compound	case	theory	remark	highest filled level relative to the vacuum (on the atom's side) [eV]	lowest empty level relative to the vacuum (on the atom's side) [eV]
single Na atom on unsupported 1H-phase MoSe2 monolayer with one Mo atom removed	relaxed adsorbed position, 80 atoms per periodic cell of the sheet	HSE06+rVV10 on r2SCAN+rVV10 geometries	-	-4.94	-4.20
lone rhodium (Rh) atom on free-standing monolayer hexagonal BN with a single B vacancy whose 3 surrounding atoms are O-substituted	relaxed adsorbed position, 71 atoms per periodic cell of the sheet	r2SCAN+rVV10	-	-3.94	-2.67
one Li atom on free-standing monolayer h-BN with a single B vacancy whose 3 rim atoms are replaced by O	where it lands, in a periodic sheet of 71 atoms	r2SCAN+rVV10	-	-2.34	-1.71
one V atom on free-standing monolayer 1T-PtSe2 with two Se vacancies, one in each face and as close as they can be	where it lands, in a periodic sheet of 46 atoms	r2SCAN+rVV10	-	-5.47	-4.62
one Ti atom on defect-free freestanding single-layer 1T-PtS2	relaxed adsorbed position, 48 atoms per periodic cell of the sheet	HSE06+rVV10 on r2SCAN+rVV10 geometries	-	-5.85	-4.66
isolated gold atom on a free-standing hexagonal BN monolayer with a quadruple vacancy, formed by removing one B atom and the three atoms bonded to it	relaxed adsorbed position, 68 atoms per periodic cell of the sheet	r2SCAN+rVV10	-	-4.06	-2.54
single Pt adatom on a free-standing h-BN monolayer containing a divacancy	relaxed adsorbed position, 70 atoms per periodic cell of the sheet	r2SCAN+rVV10	-	-5.55	-4.36
Bi/1H-MoTe2 monolayer with one upper-face Te monovacancy (one Bi atom, no substrate)	relaxed adsorption geometry, approach from above, periodic sheet of 62 atoms	r2SCAN+rVV10	-	-5.03	-4.79
single Pd adatom on a free-standing h-BN monolayer containing a divacancy	relaxed adsorbed position, 70 atoms per periodic cell of the sheet	r2SCAN+rVV10	-	-5.44	-4.32
one Bi atom on free-standing monolayer 1H-WSe2 with two neighbouring Se vacancies in the upper face	where it lands from above, in a periodic sheet of 79 atoms	r2SCAN+rVV10	-	-5.22	-4.88
Au adatom on free-standing O-doped 1H-MoS2 monolayer (one upper-face S replaced by O)	relaxed adsorption geometry, approach from above, periodic sheet of 81 atoms	HSE06+rVV10 on r2SCAN+rVV10 geometries	-	-5.32	-4.46
lone iridium (Ir) atom on free-standing pristine monolayer 1H-WSe2, lattice stretched 2% in both in-plane directions	relaxed adsorbed position, 81 atoms per periodic cell of the sheet	r2SCAN+rVV10	-	-4.97	-4.57
one Hf adatom on free-standing monolayer 1H-MoS2 with a 21.8° pentagon-heptagon tilt boundary containing Mo-Mo bonds	relaxed adsorbed position, 120 atoms per periodic cell of the sheet	HSE06+rVV10 on r2SCAN+rVV10 geometries	the cell has a second, opposite boundary	-5.60	-4.85
one rhenium atom on an unsupported hexagonal BN monolayer with a 21.8° tilt boundary of five- and seven-membered rings, with B-B bonds	relaxed adsorption geometry, approach from above, periodic sheet of 96 atoms	HSE06+rVV10 on r2SCAN+rVV10 geometries	the cell has a second, opposite boundary	-4.76	-2.35
one Re atom on defect-free freestanding single-layer 1H-MoSe2	relaxed adsorbed position, 81 atoms per periodic cell of the sheet	HSE06+rVV10 on r2SCAN+rVV10 geometries	-	-5.13	-3.96
single Sr adatom on a free-standing h-BN monolayer containing a divacancy	relaxed adsorbed position, 70 atoms per periodic cell of the sheet	r2SCAN+rVV10	-	-4.14	-1.59